Computed values

At the r²SCAN level, N₂TiW (space group Pnma, No. 62) shows a heat of formation of -1.11 eV/atom.
At the r2SCAN+rVV10 level, CaTe₄Y₂ (space group R3̄m, No. 166) shows a heat of formation of -1.70 eV/atom.
At the r²SCAN level, As₉Ge₃Pd₄ (space group R3, No. 146) shows a heat of formation of -0.23 eV/atom.
According to r²SCAN, Na8Al6Si6O24S (space group P23) has a heat of formation of -2.86 eV/atom.